Calculated properties

Calculations on the reaction O-H* + HfCp2Cl2 → O-Hf(C5H5)Cl2* + CpH (HfCp2Cl2 = dichlorobis(cyclopentadienyl)hafnium) at a full inhibitor layer of acetic acid (bound by AcOH + OH* → C2H3O2* + H2O; 3.4 per nm²) on amorphous SiO2 with 4.1 OH per nm² (1.45 nm² cell, gas at 10 Pa) with transition-state theory on optB88-vdW//r2SCAN+rVV10 (remark: not checked against measurements; a spectator ligand has slipped on or left its metal; one patch of a glass that a learned potential made; the slab has a lower form; with estimated vibrations) yield a common logarithm of the net per-site reaction rate in s⁻¹ at 150 °C, competition from other reactions ignored of -29.5, a common logarithm of the net per-site reaction rate in s⁻¹ at 250 °C, competition from other reactions ignored of -24.5 and a common logarithm of the net per-site reaction rate in s⁻¹ at 350 °C, competition from other reactions ignored of -21.0.